{"formula": "TaNbCN", "sg": "R3m", "case": "neutral vacant Nb site (VNb), 28 atoms per supercell", "xc": "DFT (PBE)", "DOS near E_F (about ±0.4 eV) [states/eV per atom]": 0.313}